Calculations on an O atom (neighbours Ga at 1.84 Å (which has 4 O), Zn at 1.93 Å (4 O), Zn at 2.05 Å (4 O); 2.95 Å from the defect) at an O vacancy (charge 0; the missing O was bonded to 1 Ga and 3 Zn; nearest metals Zn at 1.7 Å, Zn at 1.8 Å, Ga at 1.8 Å, Zn at 2.6 Å and In at 3.4 Å) in a-InGaZnO4 with LAK ΔSCF on r2SCAN geometries (remark: not checked against measurements; a learned potential made the glass) yield a ΔBE(O 1s) relative to the O mean in the defect-free film of -0.22 eV.